Crystal; Space group; Case; Theory; Remark; Result; measured
NiSi; P4/mmm; -; PBEsol; -; formation energy -0.4 eV/atom; NiSi (Pnma): formation enthalpy = -21.41 kcal/mol (298 K)
Ir₆Ta₇(101̄1) surface; R3̄m; 4.5 Å slab; PBEsol; -; surface energy 3.1 J/m2; -
Th3P4-type Sb₄Th₃; -; neutral Sb monovacancy, 28-atom supercell; HSE06; -; "calculated widest gap near the Fermi level 0.308 eV; calculated gap between filled and empty levels 0.000 eV"; -
PtS₂Se₂V; C2/m; 2D sheet, number of layers: 1; rVV10; -; calculated band gap 0.0 eV; -
Ba₂HgSb₂(100) surface; Cmc2₁; 9.7 Å slab; HSEsol; -; electron affinity 2.7 eV; -
KRbZrCl4Br2; I-4; -; PBEsol; doubtful; hole mass (harmonic mean over directions) 2.072 m_e; -
Lu₂Te₃(001) surface; Fddd; 18.9 Å slab; HSE06; -; ionization potential 5.3 eV; -
O₄SiZn₂-V; -; Cd replacing Zn (site 2 of 3), 1/8 substitution; r2SCAN+D3(BJ)-ATM; -; substitution energy 1.0 eV; -